| crystal | symmetry | system | theory | calculated band gap [eV] |
|---|---|---|---|---|
| Mg2SeS | P-4m2 | superlattice, 2/2 stacking | B1WC | 3.82 |
| BaZn2Sn3 | P6/mmm | - | optB88-vdW | 0.00 |